Simulation summary

With r2SCAN, we obtain for C2 N1 Zr3 (C2/c, No. 15) an absorptive part of the interband relative permittivity at 0.5 eV of 20, an absorptive part of the interband relative permittivity at 0.75 eV of 6.4, an absorptive part of the interband relative permittivity at 1 eV of 3.6, an absorptive part of the interband relative permittivity at 1.25 eV of 6.0, an absorptive part of the interband relative permittivity at 1.5 eV of 5.3 and an absorptive part of the interband relative permittivity at 2 eV of 4.7.